Calculated properties

tetragonal Cu2SrSi2 [I4/mmm]
functional: r2SCAN meta-GGA
ΔH_f: -0.38 eV atom⁻¹

monoclinic AgTa5 [C2/m]
functional: r2SCAN meta-GGA
ΔH_f: 0.02 eV atom⁻¹

tetragonal PdIr5Ta2 [P4/mmm]
functional: r2SCAN meta-GGA
ΔH_f: -0.67 eV atom⁻¹

triclinic Mo3MgS4 [P-1]
functional: r2SCAN+rVV10
ΔH_f: -0.98 eV atom⁻¹

Y5Tl2B8 [R-3m]
functional: r2SCAN+rVV10
ΔH_f: -0.56 eV atom⁻¹

CdSiSb2 [I-42d]
functional: r2SCAN meta-GGA
ΔH_f: 0.01 eV atom⁻¹

rhombohedral Nb2SiSe4Cl3 [R3]
functional: optB86b-vdW
ΔH_f: -1.01 eV atom⁻¹

tetragonal AlGaNa2S4 [I-42m]
functional: r2SCAN meta-GGA
ΔH_f: -1.24 eV atom⁻¹

monoclinic YKGeS3 [P2_1/m]
functional: r2SCAN+rVV10
ΔH_f: -1.54 eV atom⁻¹

tetragonal TiCs3F7 [P4/mbm]
functional: r2SCAN+rVV10
ΔH_f: -3.48 eV atom⁻¹

triclinic Ga4Zn3Ge3N10 [P1]
functional: HSE06 hybrid DFT
ΔH_f: -0.37 eV atom⁻¹

orthorhombic Pd3Ni2Te5Se5 [Pca2_1]
functional: r2SCAN+rVV10
ΔH_f: -0.28 eV atom⁻¹

hexagonal InLi6N3 [P6_3/m]
functional: r2SCAN meta-GGA
ΔH_f: -0.23 eV atom⁻¹

Ni12Zn4Ga8C [Cmmm], no spin
functional: r2SCAN meta-GGA
ΔH_f: -0.17 eV atom⁻¹

tetragonal Ir2SrSi2 [I4/mmm]
functional: r2SCAN meta-GGA
ΔH_f: -0.96 eV atom⁻¹

orthorhombic TcWTaC2N [Amm2]
functional: GGA-PBEsol
ΔH_f: -0.48 eV atom⁻¹

orthorhombic Sn3SiO12P2 [P2_12_12_1]
functional: r2SCAN meta-GGA
ΔH_f: -2.16 eV atom⁻¹

orthorhombic Y6Ge5Te [Cmcm]
functional: r2SCAN meta-GGA
ΔH_f: -1.07 eV atom⁻¹

La4CuSb4 [P42/nmc]
functional: r2SCAN meta-GGA
ΔH_f: -1.32 eV atom⁻¹

TaFeGe [Pnma]
functional: r2SCAN meta-GGA
ΔH_f: -0.28 eV atom⁻¹

trigonal VS2 (vanadium disulfide) [P3]
functional: r2SCAN+rVV10
ΔH_f: -1.03 eV atom⁻¹

SiO2 [Ia-3d]
functional: r2SCAN meta-GGA
ΔH_f: -3.01 eV atom⁻¹
measured: SiO2 (α): formation enthalpy -910.7 kJ/mol (single crystal, 298.15 K, calorimetry)

triclinic Nb4Zr4CuLi11Te8O48 [P1]
functional: r2SCANh
ΔH_f: -2.11 eV atom⁻¹

PrRhTe [F-43m]
functional: r2SCAN+rVV10
ΔH_f: -1.21 eV atom⁻¹